When Zn₂Ba₂Sb₂O (P6₃/mmc) is calculated with r2SCAN+D3(BJ)-ATM, the hole eff. mass (directional harmonic avg.) is 0.142 m_e. We ran PBEsol on PbCaTe₂ (P4/mmm) and found that its hole eff. mass (directional harmonic avg.) is 0.121 m_e, its G_VRH is 24.25 GPa, its Young's modulus (Voigt–Reuss–Hill average) is 61.32 GPa, its C11 is 75.80 GPa and its C12 is 43.27 GPa. We ran r2SCAN+D3(BJ) on Ba4SbI2Cl3 (Cm) and found that its hole eff. mass (directional harmonic avg.) is 0.695 m_e. We ran r2SCAN on InZnAsS (R3m) and found that its hole eff. mass (directional harmonic avg.) is 0.153 m_e. When RhNaRb₂I₂Br₄ (C2/m) is calculated with LDA (remark: doubtful), the hole eff. mass (directional harmonic avg.) is 2.584 m_e. When CaGeF₆ (R3̄m) is calculated with PBEsol+D3, the hole eff. mass (directional harmonic avg.) is 2.598 m_e and the structural energy difference relative to the R3̄ form is 33.55 meV/atom. When Sn2Ge3Si3 (Cm) is calculated with r2SCAN, the hole eff. mass (directional harmonic avg.) is 0.102 m_e, the frequency of the highest optical mode at Γ in the computed cell is 394.0 cm⁻¹ and the mixing enthalpy with respect to Cm Ge₅Si₃ and Cm Sn₅Si₃ is 16.24 meV/atom. We ran r2SCAN on BaMgSnSe4 (P4/nbm) and found that its hole eff. mass (directional harmonic avg.) is 0.773 m_e. We ran r2SCAN+D3(BJ) on AlIrTaLi (F4̄3m) and found that its hole eff. mass (directional harmonic avg.) is 0.292 m_e. We ran r2SCAN on Mg2SnGeP4 (I-4) and found that its hole eff. mass (directional harmonic avg.) is 0.337 m_e, its G_VRH is 32.52 GPa, its Young's modulus (Voigt–Reuss–Hill average) is 84.06 GPa, its frequency of the highest optical mode at Γ in the computed cell is 382.1 cm⁻¹, its mixing enthalpy with respect to I4̄2d MgGeP₂ and I4̄2d MgSnP₂ is 4.666 meV/atom and its Hill-averaged Poisson ratio is 0.292. When ScLuSe₂O₆F₂ (Pm) is calculated with PBEsol, the hole eff. mass (directional harmonic avg.) is 1.898 m_e and the frequency of the highest optical mode at Γ in the computed cell is 850.2 cm⁻¹. When Zn₃HgCd₂Se₆ (P3m1) is calculated with PBEsol (remark: doubtful: the gap is so narrow that the bands may be inverted), the hole eff. mass (directional harmonic avg.) is 0.117 m_e. When Hg2Zn2Se3Te (R3m) is calculated with mTASK, the hole eff. mass (directional harmonic avg.) is 0.176 m_e. We ran WC on CaSrNI (P3̄m1) (remark: doubtful) and found that its hole eff. mass (directional harmonic avg.) is 4.043 m_e. When MgV2S2O4 (C2/m) is calculated with PBEsol, the hole eff. mass (directional harmonic avg.) is 2.272 m_e, the G_VRH is 26.27 GPa, the Young's modulus (Voigt–Reuss–Hill average) is 67.16 GPa, the frequency of the highest optical mode at Γ in the computed cell is 863.4 cm⁻¹, the mixing enthalpy with respect to C2/m MgV₂O₆ and C2/m MgV₂S₆ is 20.78 meV/atom and the Hill-averaged Poisson ratio is 0.278. When BiSbO₄ (I4₁/a) is calculated with SG4, the hole eff. mass (directional harmonic avg.) is 1.547 m_e. When MgHfO3 (Cmcm) is calculated with PBEsol, the hole eff. mass (directional harmonic avg.) is 0.838 m_e. When InLuO₂F₂ (Pc) is calculated with WC (remark: doubtful), the hole eff. mass (directional harmonic avg.) is 1.527 m_e. We ran r2SCAN+rVV10 on Cu₂TeI₂Br₄ (P1̄) (remark: doubtful) and found that its hole eff. mass (directional harmonic avg.) is 1.068 m_e. We ran r2SCAN on Fr₂PI₅ (I4mm) and found that its hole eff. mass (directional harmonic avg.) is 1.692 m_e and its frequency of the highest optical mode at Γ in the computed cell is 319.5 cm⁻¹. We ran r2SCAN+D3(BJ)+SOC on Zn₄Hg₂S₅Se (R3m) and found that its hole eff. mass (directional harmonic avg.) is 0.478 m_e. We ran optB88-vdW on AuCs₅O₂Se (P4/mmm) (remark: doubtful) and found that its hole eff. mass (directional harmonic avg.) is 1.790 m_e. We ran r2SCAN on Bi₂CuAgS₂Te₂ (C2) and found that its hole eff. mass (directional harmonic avg.) is 0.641 m_e. We ran rVV10 on Ge4MgSSe4 (R3m) and found that its hole eff. mass (directional harmonic avg.) is 0.451 m_e. When BiAsSeTe₂ (P2/m) is calculated with r2SCAN+rVV10 (remark: doubtful), the hole eff. mass (directional harmonic avg.) is 0.260 m_e. When Ga₂Cu₂Se₂TeS (C2) is calculated with LDA, the hole eff. mass (directional harmonic avg.) is 0.154 m_e, the mixing enthalpy with respect to I212121 CuGaSeTe and I212121 CuGaSeS is 1.584 meV/atom, the G_VRH is 33.55 GPa, the Young's modulus (Voigt–Reuss–Hill average) is 87.63 GPa, the frequency of the highest optical mode at Γ in the computed cell is 329.3 cm⁻¹ and the Hill-averaged Poisson ratio is 0.306. We ran r2SCAN on GaY₂Sc₃N₆ (P6̄m2) and found that its hole eff. mass (directional harmonic avg.) is 0.377 m_e. We ran r2SCAN on K2ScInCl6 (R-3) (remark: doubtful) and found that its hole eff. mass (directional harmonic avg.) is 1.166 m_e. When AlSiS₃ (P3̄1m) is calculated with r2SCAN+D4, the hole eff. mass (directional harmonic avg.) is 1.355 m_e. We ran PBEsol on Bi2InO4F (C2/m) and found that its hole eff. mass (directional harmonic avg.) is 1.278 m_e, its G_VRH is 27.43 GPa, its Young's modulus (Voigt–Reuss–Hill average) is 75.62 GPa, its Hill-averaged Poisson ratio is 0.378 and its longitudinal sound velocity vl (polycrystalline) is 3.903 km s⁻¹. When Mg₂CaSeS₂ (Immm) is calculated with PBEsol, the hole eff. mass (directional harmonic avg.) is 0.454 m_e, the G_VRH is 42.93 GPa, the Young's modulus (Voigt–Reuss–Hill average) is 105.8 GPa, the frequency of the highest optical mode at Γ in the computed cell is 287.6 cm⁻¹, the mixing enthalpy with respect to Immm CaMg₂S₃ and Immm CaMg₂Se₃ is 10.34 meV/atom and the Hill-averaged Poisson ratio is 0.232. When ZrSc₂CaO₆ (R3) is calculated with PBEsol, the hole eff. mass (directional harmonic avg.) is 2.292 m_e, the G_VRH is 72.55 GPa, the Young's modulus (Voigt–Reuss–Hill average) is 189.1 GPa, the C11 is 292.3 GPa and the C12 is 145.0 GPa.